Calculated properties

## hydroxylated α-cristobalite SiO2(101) (single silanols, 4.9 OH/nm²), band of the antisymmetric Si-H stretch of SiH2 bonded to Cl and O (one mode per cell) at the reacting site after the step O-SiMe3* + SiH2Cl2 → O-SiH2Cl* + SiMe3Cl (earlier: SiMe3(NMe2) binds at O-H and loses NMe2 as HNMe2), computational cell 1.6 nm² in area
DFT (PBEsol) results
remark: the product may have lower forms
avg. bond length (stretching bonds): 1.488 Å